Computed values

* face-centered cubic argon, under 1.5 GPa: DFT (LDA) (remark: doubtful) hole mass (harmonic mean over directions) 1.504 m_e
* Pd2Sn3Pb (Pn-3m): DFT (LDA) (remark: doubtful) density of states within about 0.4 eV of the Fermi level 0.402 states/eV per atom
* HfVSnS$_{6}$ (P3m1, trigonal), AFM, alternating (10$\bar{1}$0) planes: DFT (LDA) density of states within about 0.4 eV of the Fermi level 0.397 states/eV per atom, largest spin moment on one atom 0.874 μB
* GeH3Cl (Cmc21), at 3 GPa: rev-vdW-DF2 electron effective mass 0.46 m_e